DFT results

Ir(CH₂CHCH)(CO)₃* → Ir(CO)₃* + CH₂CHCH* on Si-terminated IrSi(011) (b < a < c) by optB88-vdW//rev-vdW-DF2 (remark: this method puts whole depositions too far uphill) -> ΔE of reaction with adsorbates at infinite separation -1.12 eV